DFT results

r2SCAN with a full core hole run on glassy InGaZnO4, O atom (neighbours Ga at 1.93 Å (which has 5 O), In at 2.16 Å (6 O), In at 2.20 Å (6 O)), non-defective cell, melt-quench realization 4, spectrum broadened by 1 eV, photon energies calibrated using the experimental ZnO peak (remark: not checked against measurements; a learned potential made the glass) finished: O K-edge absorption cross section at the 1st of 3 peaks = 1.22 Mb, oxygen K-edge photoabsorption cross section at peak 2 of 3 = 0.68 Mb, oxygen K-edge X-ray absorption cross section at peak 3 of 3 = 0.65 Mb